DFT results

HSE06 run on intermetallic Ti2Pd2In(100) slab (space group P4/mbm), 11.0 Å thick film finished: work function Φ = 3.76 eV
r2SCAN run on In (space group P4132), (001) surface, 6.0 Å film finished: work function Φ = 4.02 eV [expt.: In (tetragonal, I4/mmm): work function = 4.12 eV]
HSE06 run on Sc2ZrCoCu2Al3(010) slab (space group Amm2), 5.7 Å thick film finished: work function Φ = 3.12 eV
HSE06 run on ordered Ba0.8Sr0.2Zn(110) slab (space group P4/mmm), 8.4 Å thick film finished: work function Φ = 2.52 eV
HISS run on intermetallic Zr4ZnIn(100) slab (space group C2/m), 14.6 Å thick film finished: work function Φ = 3.73 eV
PBEsol run on YScPd (space group P-62m), (10-10) surface, 12.2 Å film finished: work function Φ = 2.90 eV
r2SCAN run on RhCu5 (space group P4/mmm), (110) surface, 7.3 Å film finished: work function Φ = 4.74 eV
HISS run on intermetallic WRh3(100) slab (space group Pmmn), 4.3 Å thick film finished: work function Φ = 5.02 eV
BLYP run on IrNiSi (space group F-43m), (110) surface, 7.7 Å film finished: work function Φ = 4.72 eV
PBEsol run on Ni5Cu (space group P-6m2), (11-20) surface, 6.1 Å film finished: work function Φ = 4.66 eV
r2SCAN run on intermetallic NiAl5, slab cut parallel to the (110) plane, roughly 8 Å in thickness, outermost Al sites occupied by Co (remark: doubtful) finished: work function Φ = 4.26 eV
HSE06 run on intermetallic WCo5Pt6(010) slab (space group Cmmm), 11.3 Å thick film finished: work function Φ = 4.59 eV